Crystal	Symmetry	System	Method	Remark	Result
Zr3Au	P4/mmm	-	OFR2	-	density of states within about 0.2 eV of the Fermi level 0.755 states/eV per atom; mean Fermi velocity 2.929 10⁵ m/s
Sr3LaSe4	#65	-	GGA-PBEsol	-	density of states within about 0.2 eV of the Fermi level 0.276 states/eV per atom
ordered Sn0.625Si0.375	#115	-	LDA	-	density of states within about 0.2 eV of the Fermi level 0.110 states/eV per atom
Ag2CuInS4	#121	under biaxial strain of +0.8% in the (001) plane	r²SCAN	doubtful: the average over energy may be far from the value at the Fermi level itself, and can even change the other way	density of states within about 0.2 eV of the Fermi level 0.704 states/eV per atom
In3GaAs3P	P4/mmm	-1.2% biaxial strain in the (001) plane	GGA-PBEsol	-	density of states within about 0.2 eV of the Fermi level 0.521 states/eV per atom; energy relative to the unstrained cell 3.742 meV/atom; mean in-plane stress, positive in tension -2.290 GPa
TaCuAl	#74	-	GGA-PBEsol	doubtful: two programs disagree under PBEsol	density of states within about 0.2 eV of the Fermi level 0.522 states/eV per atom
Pt2Ni3Ge4	#156	-	r2SCAN+rVV10	-	density of states within about 0.2 eV of the Fermi level 0.446 states/eV per atom
B20 PtAl	#198	-	BEEF-vdW	-	density of states within about 0.2 eV of the Fermi level 0.244 states/eV per atom
Mo2CrN	#194	-	vdW-DF-cx	-	density of states within about 0.2 eV of the Fermi level 1.083 states/eV per atom; spin polarisation near the Fermi level -13.18 %; largest spin moment on one atom 0.924 μB
CuZnAs	#186	-	SCAN+rVV10	-	density of states within about 0.2 eV of the Fermi level 0.067 states/eV per atom
PtCo4Ni3	#25	-	AM05	-	density of states within about 0.2 eV of the Fermi level 1.146 states/eV per atom; spin polarisation near the Fermi level -70.94 %; largest spin moment on one atom 1.719 μB
ReCl6	P-31m	+2% biaxial strain in the (0001) plane	rev-vdW-DF2	-	density of states within about 0.2 eV of the Fermi level 0.651 states/eV per atom; spin polarisation near the Fermi level 65.19 %; largest spin moment on one atom 0.770 μB; energy relative to the unstrained cell 1.347 meV/atom; mean in-plane stress, positive in tension 0.705 GPa
Ag2AuSn4	#166	at 2.5 GPa	LDA	-	density of states within about 0.2 eV of the Fermi level 0.429 states/eV per atom
InAl2N2As	#156	same cell size and shape as InAl2N2P	r²SCAN	-	density of states within about 0.2 eV of the Fermi level 0.086 states/eV per atom
Fe3CoS6	R-3	-	PBEsol+SOC	-	density of states within about 0.2 eV of the Fermi level 0.960 states/eV per atom; largest spin moment on one atom 0.799 μB; largest orbital moment on one atom, in size 0.080 μB
K2MgCoH6	#164	-	GGA-PBEsol	-	density of states within about 0.2 eV of the Fermi level 0.287 states/eV per atom
WMo2	#2	at 5 GPa	optPBE-vdW	-	density of states within about 0.2 eV of the Fermi level 0.592 states/eV per atom
In3AlNSb3	#156	-	GGA-PBEsol	-	density of states within about 0.2 eV of the Fermi level 0.198 states/eV per atom
Ir3Ag2Cu2	#107	-	optB88-vdW	-	density of states within about 0.2 eV of the Fermi level 0.767 states/eV per atom
TaCoIr	Cmcm	on the lattice of TaCoNi	GGA-PBEsol	-	density of states within about 0.2 eV of the Fermi level 0.769 states/eV per atom
In5N3As2	I4/mmm	at 12 GPa	HSE06	-	density of states within about 0.2 eV of the Fermi level 0.108 states/eV per atom
YTiMoIr2	#119	-	HSE03	-	density of states within about 0.2 eV of the Fermi level 0.600 states/eV per atom
AgCuBi	I4/mmm	-	SCAN+rVV10	-	density of states within about 0.2 eV of the Fermi level 0.413 states/eV per atom
Ni2AsI	#160	at 0.5 GPa	rev-vdW-DF2	-	density of states within about 0.2 eV of the Fermi level 1.089 states/eV per atom; mean Fermi velocity 2.686 10⁵ m/s